With r2SCAN+rVV10, we obtain for tetragonal GaCdTlS4 in I-4 a theoretical density of 4.93 g/cm³, an E_compound − E_competing phases of 69 meV per atom and a cohesive energy per atom of 3.31 eV/atom.
With r²SCAN, we obtain for trigonal GaKH2 in P3121 a theoretical density of 2.53 g/cm³ and a cohesive energy per atom of 2.35 eV/atom.